Calculated properties

We ran r2SCAN meta-GGA on In6AlP5Sb2 [R3m, rhombohedral] (biaxial ε∥ = -1.2%, (0001) plane) and found that its lattice parameter along the a axis is 4.203 Å, its c-axis lattice parameter is 74.11 Å, its mass per unit volume is 4.897 g/cm3, its ⟨dNN⟩ is 2.566 Å, its minimum distance from Sb to its nearest neighbors is 2.653 Å and its maximum distance from Sb to its first-shell neighbors is 2.819 Å. We ran HSE06+D3 on C2I4O2Pt2 [C2/c, monoclinic] (at p = 4 GPa) and found that its lattice parameter along the a axis is 9.871 Å, its b-axis lattice constant is 8.525 Å, its c-axis lattice parameter is 12.01 Å, its mass per unit volume is 6.671 g/cm3, its ⟨dNN⟩ is 1.864 Å and its minimum distance from C to its nearest neighbors is 1.137 Å.